Crystal & Symmetry & Functional & Result \\
\hline
triclinic C$_{14}$H$_{17}$ClN$_{2}$OS$_{2}$ & P-1, triclinic & r2SCAN+rVV10 & theoretical bandgap energy 3.26 eV \\
tetragonal hafnium cobalt ruthenium boride (HfCo$_{2}$RuB) & P4/mmm, tetragonal & r²SCAN & g(E$_{F}$) 0.37 per eV per atom \\